Simulation summary

At the hybrid DFT (HSE06) level, a nanosheet of Cr₂I₂ClBr₃ (remark: doubtful) shows an ionization potential (IP) of 7.2 eV.
At the DFT-PBE level, the (001) face of diamond cubic silicon (H-capped slab of thickness 10.9 Å) shows an ionization potential (IP) of 5.0 eV.